Computed values

Compound & Space group & Functional & Volume [Å³/atom] \\
\hline
triclinic PbBi2MgTi2O9 & P1, #1 & HSEsol & 13.1 \\
rhombohedral AlSi7C7N & R3m, #160 & HSE06 & 10.3 \\
tetragonal Fe2Ga3N5 & I-4m2, #119 & PBEsol & 10.5 \\
cubic Sr4Bi3Te & Im-3m, #229 & r2SCAN+rVV10 & 34.4 \\